Calculated properties

r2SCAN with HSE06 band edges gives vanadium substituting for Ti in GeO14Ti3Y4 (R-3m) a ZPL energy for hole capture by the 0 charge state of 2.35 eV, an E_rel (h⁺ capture at q = 0) of 0.84 eV, a mean energy of the phonons coupled to hole capture by a centre of charge 0 of 74 meV, a Huang–Rhys factor S (lower bound, hole capture, q = 0) of 11.3, a crossing-point barrier for nonradiative multiphonon hole capture by the center in charge state 0 of 0.69 eV and a photoluminescence peak energy for radiative recombination of a valence-band hole with the defect in charge state 0 of 1.52 eV. HSE06 predicts that interstitial O in rutile SnO2 (P42/mnm) has a ZPL of the conduction-band-to-defect transition (initial charge state +1) of 2.10 eV, a relaxation energy E_rel (electron capture, initial charge +1) of 1.48 eV, an average phonon energy for electron capture in charge state +1 of 89 meV, a Huang–Rhys factor (lower bound) for electron capture in the +1 charge state of 16.7 and a configuration-coordinate crossing-point barrier for electron capture by the +1 charge state of 0.06 eV. r2SCAN+rVV10 with HSE06 band edges gives Cd vacancy in Cd2TeSe (I-42d) a ZPL of the conduction-band-to-defect transition (initial charge state -1) of 0.82 eV, a relaxation energy E_rel (electron capture, initial charge -1) of 0.41 eV, an average phonon energy for electron capture in charge state -1 of 11 meV, a Huang–Rhys factor (lower bound) for electron capture in the -1 charge state of 38.2, a configuration-coordinate crossing-point barrier for electron capture by the -1 charge state of 0.10 eV and a peak emission energy Eem for electron capture at charge -1 (if radiative) of 0.41 eV. HSE06 predicts that Se substituting for P (Se_P) in β-zinc diphosphide (P21/c) (site 4e at 0.38 0.57 0.72) has a ZPL energy for hole capture by the 0 charge state of 0.73 eV, an E_rel (h⁺ capture at q = 0) of 0.32 eV, a mean energy of the phonons coupled to hole capture by a centre of charge 0 of 30 meV, a Huang–Rhys factor S (lower bound, hole capture, q = 0) of 10.8, a crossing-point barrier for nonradiative multiphonon hole capture by the center in charge state 0 of 0.13 eV and a photoluminescence peak energy for radiative recombination of a valence-band hole with the defect in charge state 0 of 0.40 eV. r2SCAN+rVV10 with HSE06 band edges gives interstitial Be in CdBeTe2 (I-42d) (remark: further charges may be stable) a ZPL energy for hole capture by the 0 charge state of 1.45 eV, an E_rel (h⁺ capture at q = 0) of 0.59 eV, a photoluminescence peak energy for radiative recombination of a valence-band hole with the defect in charge state 0 of 0.87 eV and a luminescence band width at 300 K for capture of a hole by the defect with charge 0 of 0.43 eV. r2SCAN with HSE06 band edges predicts that Sr on the Zn site (Sr_Zn) in scheelite-type F4SrZn has a ZPL of the conduction-band-to-defect transition (initial charge state +1) of 5.78 eV, a relaxation energy E_rel (electron capture, initial charge +1) of 2.91 eV, an average phonon energy for electron capture in charge state +1 of 51 meV, a Huang–Rhys factor (lower bound) for electron capture in the +1 charge state of 57.7, a configuration-coordinate crossing-point barrier for electron capture by the +1 charge state of 0.70 eV and a peak emission energy Eem for electron capture at charge +1 (if radiative) of 2.86 eV. r2SCAN+rVV10 with HSE06 band edges predicts that interstitial Te in Cu3TaTe4 (P-43m) (remark: further charges may be stable) has a ZPL of the conduction-band-to-defect transition (initial charge state +1) of 1.07 eV, a relaxation energy E_rel (electron capture, initial charge +1) of 0.10 eV, an average phonon energy for electron capture in charge state +1 of 15 meV, a Huang–Rhys factor (lower bound) for electron capture in the +1 charge state of 6.4, a configuration-coordinate crossing-point barrier for electron capture by the +1 charge state of 2.40 eV and a peak emission energy Eem for electron capture at charge +1 (if radiative) of 0.97 eV. r2SCAN+rVV10 with HSE06 band edges gives Zr substituting for La (Zr_La) in GeLaSe4Tl (Pbca) a ZPL energy for hole capture by the 0 charge state of 1.44 eV, an E_rel (h⁺ capture at q = 0) of 0.20 eV, a mean energy of the phonons coupled to hole capture by a centre of charge 0 of 19 meV, a Huang–Rhys factor S (lower bound, hole capture, q = 0) of 10.9, a crossing-point barrier for nonradiative multiphonon hole capture by the center in charge state 0 of 1.90 eV and a photoluminescence peak energy for radiative recombination of a valence-band hole with the defect in charge state 0 of 1.24 eV. r2SCAN with HSE06 band edges gives an O vacancy defect (Vac_O) in Sr2GeO4 (strontium orthogermanate) (Fddd) (remark: further charges may be stable) a ZPL of the conduction-band-to-defect transition (initial charge state +2) of 2.63 eV, a relaxation energy E_rel (electron capture, initial charge +2) of 1.92 eV, an average phonon energy for electron capture in charge state +2 of 14 meV, a Huang–Rhys factor (lower bound) for electron capture in the +2 charge state of 139.2 and a configuration-coordinate crossing-point barrier for electron capture by the +2 charge state of 0.07 eV. r2SCAN with HSE06 band edges predicts that P substituting for As (P_As) in FeAs2 (iron diarsenide) (Pnnm) has a ZPL of the conduction-band-to-defect transition (initial charge state +1) of 0.76 eV, a relaxation energy E_rel (electron capture, initial charge +1) of 0.17 eV, an average phonon energy for electron capture in charge state +1 of 32 meV, a Huang–Rhys factor (lower bound) for electron capture in the +1 charge state of 5.3, a configuration-coordinate crossing-point barrier for electron capture by the +1 charge state of 0.50 eV and a peak emission energy Eem for electron capture at charge +1 (if radiative) of 0.59 eV. r2SCAN with HSE06 band edges gives I substituting for Te (I_Te) in orthorhombic ruthenium ditelluride a ZPL energy for hole capture by the 0 charge state of 0.68 eV, an E_rel (h⁺ capture at q = 0) of 0.16 eV, a mean energy of the phonons coupled to hole capture by a centre of charge 0 of 21 meV, a Huang–Rhys factor S (lower bound, hole capture, q = 0) of 7.5, a crossing-point barrier for nonradiative multiphonon hole capture by the center in charge state 0 of 0.43 eV and a photoluminescence peak energy for radiative recombination of a valence-band hole with the defect in charge state 0 of 0.52 eV. r2SCAN with HSE06 band edges gives C on O's site in NaPrO2 (I41/amd) (remark: further charges may be stable) a ZPL energy for hole capture by the +3 charge state of 2.77 eV, an E_rel (h⁺ capture at q = +3) of 0.84 eV, a mean energy of the phonons coupled to hole capture by a centre of charge +3 of 62 meV, a Huang–Rhys factor S (lower bound, hole capture, q = +3) of 13.4, a crossing-point barrier for nonradiative multiphonon hole capture by the center in charge state +3 of 1.12 eV and a photoluminescence peak energy for radiative recombination of a valence-band hole with the defect in charge state +3 of 1.93 eV.